Computed values

PH3 adsorbed on bare wurtzite ZnO(10-10), coverage 0.75 per nm², intact | r²SCAN+rVV10 (remark: not checked against measurements) | adsorption energy, negative when adsorption is favourable -1.05 eV
gas-phase dissociation Zn(Me-amd)2 → Zn(Me-amd) + Me-amd, Me-amd: N,N'-dimethylacetamidinato | ωB97M-V//ωB97X-D3(BJ) (remark: not checked against measurements) | ΔE_diss(0 K) 3.71 eV
initially bare Si0.5Ge0.5(100), with buckled dimers (p(2×2)), after adsorbing 13.1 Br per nm², reaction HBr(g) → Br(surface) + 1/2 H2(g), 1.23 nm² cell | rev-vdW-DF2//r²SCAN+rVV10 (remark: r2SCAN+rVV10 missed its lab check on metals; a rebuilt layer, which a real surface needn't reach; one random arrangement of the alloy) | coverage-averaged reaction energy, 0 → this coverage -1.01 eV
dissociation of adsorbed Si2Cl6 into 2 adsorbed SiCl3 on the Si-terminated NiSi2(111) surface | harmonic transition-state theory on r²SCAN+rVV10//rev-vdW-DF2 (remark: the same calculation in rev-vdW-DF2 missed its lab check on barriers; a lower path, on which other bonds change too, may exist; only an estimate, as no saddle converged) | log10(kf/s⁻¹) at 200 °C -0.4 | log10(kf/s⁻¹) at 300 °C 1.9 | log10(kf/s⁻¹) at 400 °C 3.5 | log₁₀(k_−1/s⁻¹), reverse step, per site with θ = 1 for each reacting adsorbate, T = 300 °C -11.8 | log10 of the reactive sticking coefficient at 300 °C -11.1
splitting of surface-bound Mo(NH)Br3 into surface-bound MoNBr3 and one hydrogen adatom on the (001) face of beta-Mo2N terminated by molybdenum and nitrogen | r²SCAN+rVV10//rev-vdW-DF2 (remark: this method puts whole depositions too far uphill; the program warned about an electronic state) | ΔE_rxn (species adsorbed separately) -0.17 eV
clean (0001) surface of ruthenium in comparison with amorphous SiO2 bearing 4.1 OH per square nanometer, initial uptake of tricarbonyl(trimethylenemethane)ruthenium after the inhibitor iodoethane (100 Pa; a layer with a one-molecule gap in each cell wherever it stays), under 10 Pa of precursor | transition-state theory on optB88-vdW//r²SCAN+rVV10 (no better than guessing on published processes) (remark: r2SCAN+rVV10 missed its lab check on sticking probabilities; first steps on ideal surfaces, not a film's selectivity; one patch of a glass that a learned potential made; the reference surface relaxed to a lower form; the slab has a lower form; this approach missed its lab check on selectivity; uptake on Ru(0001) may be too high) | log10 of the relative uptake rate on Ru(0001) versus SiO2 at 150 °C 4.6
indium zinc oxide (amorphous, 1 In per 2 Zn), In atom (neighbours O at 2.08, 2.09, 2.22 and 2.27 Å; nearest metal Zn at 2.97 Å; 1.92 Å from the defect) with the most spin in its sphere at an O vacancy holding one H (charge 0; as H on metal; the missing O was bonded to 1 In and 3 Zn; nearest metals In at 1.9 Å, Zn at 1.9 Å, In at 2.4 Å, In at 2.6 Å and Zn at 3.2 Å) | HSE06 on r²SCAN geometries (remark: a learned potential made the glass; it may ionize in a larger cell; this form is never the stable one in HSE06) | s-projected atomic spin population (PAW sphere) 0.071 electrons | on-site p spin magnetisation within the PAW radius 0.044 electrons | l = 2 spin population in the atom's PAW augmentation sphere 0.008 electrons
β-ZrF4(100) plus one ZrF4 formula unit, reaction Zr* + F* + Sn(acac)2(g) → Zr(acac)* + SnF(acac)(g) at the added Zr atom (originally bonded to 6 F), simulation cell with a 1.54 nm² cross-section parallel to the surface | r²SCAN+rVV10 (remark: not checked against measurements) | reaction energy of the ligand's uptake -1.08 eV